First-principles data

| Formula | Symmetry | Case | Theory | Remark | Result |
|---|---|---|---|---|---|
| initially bare (10-10) surface of AlN after replacing 2.2 N per nm² with 3 Br each | - | removal of one surface atom as AlBr3(g), 0.93 nm^2 surface supercell | RPBE//r2SCAN+rVV10 | not checked against measurements; an upper bound | energy cost of removal at the easiest site found, with any ligands abstracted from the surface 2.58 eV |
| Hf0.5Zr0.5O2 (Pbcn, SG 60) with titanium at 6.25% of cation sites | - | fully relaxed Hf15Zr15Ti2O64 supercell, one special quasi-random structure | HSE06 on r2SCAN+rVV10 geometries | not checked against measurements | highest occupied electronic level measured from that of the polar Pca2_1 structure, with energies lined up at the anions -0.40 eV; ΔE_CBM vs polar Pca21 phase (anion alignment) 0.20 eV |
| amorphous oxide with a metal composition of In:Ga:Zn = 1:3:2 | - | 10 O atoms (those within 4 Å of the defect) at interstitial H (charge -1; as H on metal; nearest metals Zn at 1.6 Å, In at 2.1 Å, Ga at 2.4 Å, Ga at 3.1 Å and Ga at 3.2 Å) | r²SCAN | not checked against measurements; a learned potential made the glass; usually not the lowest form at this charge; includes a lasting rearrangement of the glass; without the cell's charged background, about 0.2 eV higher per unit of positive charge | mean initial-state O 1s core-level shift (CLS) in binding energy vs. the same atoms without the defect -0.09 eV |
| NbOI2-type monolayer of NbOBr2 at the transition state of uniform polarization reversal | - | doped by two symmetric gates, carriers at 300 K, atoms held fixed | GGA-PBEsol | not checked against measurements | electronic free energy relative to its polar form with 10×10¹³ holes per cm² 13.94 meV per 8-atom cell; electronic free energy relative to its polar form with 3×10¹³ holes per cm² 12.09 meV per 8-atom cell; electronic free energy relative to its polar form with 1×10¹³ holes per cm² 11.51 meV per 8-atom cell; electronic free energy relative to its polar form with no carriers 11.21 meV per 8-atom cell; electronic free energy relative to its polar form with 1×10¹³ electrons per cm² 8.87 meV per 8-atom cell; electronic free energy relative to its polar form with 3×10¹³ electrons per cm² 4.19 meV per 8-atom cell |
| m-HfO2 (-111) slab in vacuum (P21/c, 5 cation layers) | - | exchange of one O for 2 Cl on both faces, 1 per face per 44 Å² cell | one-shot HSE06 on r2SCAN+rVV10 orbitals and geometries | not checked against measurements | E_surf (mean of both faces, relative to the crystal and free HCl and H2O at 0 K) 0.46 J m-2; excess energy over the bulk monoclinic (P21/c) polymorph and free HCl and H2O molecules at 0 K 124.9 meV per cation; substitution energy per O replaced with 2 Cl, relative to the clean slab, with HCl as reactant and H2O as by-product (negative if exothermic) -1.823 eV; ionisation energy minus that of the adsorbate-free film (taken from the bulk valence band edge, mean of both sides) 0.77 eV |
| TiCl4 adsorbed on hydroxylated monoclinic ZrO2(001), with 7.5 bridging OH per nm² | - | coverage 0.93 per nm², reacted: split into TiCl3 (on O and Zr) and Cl (on Zr), 1 Ti-Cl bond opened | ωB97M-V//r2SCAN+rVV10 | not checked against measurements; other products may be lower | adsorption energy with surface reaction, referenced to the gas-phase molecule (exothermic negative) -2.37 eV |
| wurtzite ZnO doped with 25% Ca on the cation sites | - | no applied stress, one SQS realization with cell contents Zn36Ca12O48, uniformly poled (one domain) | r2SCAN+rVV10 | not checked against measurements | e33 1.83 C m⁻²; e31 -0.64 C m⁻²; e15 -0.45 C m⁻²; substrate-clamped piezoelectric coefficient (e31,f) -2.01 C m⁻² |
| C | Fd-3m | Cl on C's site, charge +1, spin 1, about C2v symmetry, nucleus: C with 4 C at 1.53 to 1.56 Å, 2.55 Å from the atom with the most spin, mean of 2 alike | r2SCAN on HSE06 geometries | - | Voronoi spin population of the atom 0.017 electrons |